First-principles data

Cu2Ru5Hf (space group No. 139) by r²SCAN → calculated density 12.01 g/cm^3, energy relative to competing phases 292 meV/atom, atomization energy per atom 5.63 eV atom⁻¹, DOS(E_F) 0.86 per eV per atom
HoNiPb5 (space group P3) by r²SCAN → calculated density 10.62 g/cm^3, energy relative to competing phases 52 meV/atom, DOS(E_F) 0.37 per eV per atom
GaBe4Co (space group No. 216) by r²SCAN → calculated density 5.20 g/cm^3, energy relative to competing phases -38 meV/atom, atomization energy per atom 3.98 eV atom⁻¹
GaAg3SrSe4 (space group No. 62) by r²SCAN → calculated density 5.77 g/cm^3, energy relative to competing phases 58 meV/atom, atomization energy per atom 3.35 eV atom⁻¹
Mn3ZnO4 (space group No. 25) by r2SCAN+U → calculated density 4.74 g/cm^3, energy relative to competing phases 14 meV/atom
Mn12Ho (space group No. 119) by r²SCAN → calculated density 6.65 g/cm^3, energy relative to competing phases 14 meV/atom, DOS(E_F) 0.35 per eV per atom
GaSrS3 (space group No. 5) by r2SCAN+rVV10 → calculated density 3.59 g/cm^3, energy relative to competing phases 27 meV/atom, atomization energy per atom 4.28 eV atom⁻¹
AgNaSiF6 (space group No. 18) by r²SCAN → calculated density 3.71 g/cm^3, energy relative to competing phases 9 meV/atom, atomization energy per atom 4.44 eV atom⁻¹
FeMoSr (space group No. 63) by r²SCAN → calculated density 4.66 g/cm^3, energy relative to competing phases 200 meV/atom, atomization energy per atom 3.83 eV atom⁻¹, DOS(E_F) 0.72 per eV per atom
Be4BP (space group No. 82) by r²SCAN → calculated density 2.34 g/cm^3, energy relative to competing phases 680 meV/atom, atomization energy per atom 3.63 eV atom⁻¹, DOS(E_F) 0.19 per eV per atom
Ir2BiO6 (space group No. 162) by r²SCAN → calculated density 9.91 g/cm^3, energy relative to competing phases 66 meV/atom, atomization energy per atom 4.68 eV atom⁻¹
Ti2HfO6 (space group No. 14) by r²SCAN → calculated density 5.97 g/cm^3, energy relative to competing phases 20 meV/atom, atomization energy per atom 7.11 eV atom⁻¹
AlRu3Sb4 (space group No. 10) by r2SCAN+rVV10 → calculated density 8.74 g/cm^3, energy relative to competing phases 94 meV/atom, atomization energy per atom 4.68 eV atom⁻¹, DOS(E_F) 0.21 per eV per atom
ScFeZn2O5 (space group No. 6) by r2SCAN+U → calculated density 4.97 g/cm^3, energy relative to competing phases 16 meV/atom
TiIn2Sn (space group P-62m) by r²SCAN → calculated density 7.30 g/cm^3, energy relative to competing phases 42 meV/atom, atomization energy per atom 3.36 eV atom⁻¹, DOS(E_F) 0.45 per eV per atom
HgCuPu (space group No. 189) by r²SCAN → calculated density 13.13 g/cm^3, energy relative to competing phases 64 meV/atom, atomization energy per atom 2.72 eV atom⁻¹, DOS(E_F) 0.77 per eV per atom
Li8O(SO4)3 (space group Fm-3c) by r²SCAN → calculated density 2.31 g/cm^3, energy relative to competing phases 134 meV/atom, atomization energy per atom 4.34 eV atom⁻¹
InPdF5 (space group No. 5) by r²SCAN → calculated density 5.28 g/cm^3, energy relative to competing phases 15 meV/atom, atomization energy per atom 3.75 eV atom⁻¹
Sc4B (space group No. 166) by r²SCAN → calculated density 3.09 g/cm^3, atomization energy per atom 4.67 eV atom⁻¹, DOS(E_F) 0.906 per eV per atom
Ca3Ba2O5 (space group No. 11) by r²SCAN → calculated density 4.79 g/cm^3, energy relative to competing phases 39 meV/atom, atomization energy per atom 5.45 eV atom⁻¹
CuGaO3 (space group P21/c) by r²SCAN → calculated density 6.32 g/cm^3, energy relative to competing phases 48 meV/atom, atomization energy per atom 4.36 eV atom⁻¹
GaAg3SiO5 (space group No. 1) by r²SCAN → calculated density 5.72 g/cm^3, atomization energy per atom 4.49 eV atom⁻¹
SnBaSb2S6 (space group No. 148) by r²SCAN → calculated density 4.22 g/cm^3, energy relative to competing phases 39 meV/atom, atomization energy per atom 3.62 eV atom⁻¹
Al2SiO5 (space group No. 55) by r²SCAN → calculated density 3.34 g/cm^3, energy relative to competing phases 196 meV/atom, atomization energy per atom 6.27 eV atom⁻¹; vs lab value: Al2SiO5 (andalusite, Pnnm): density = 3.2 g/cm³ (293 K)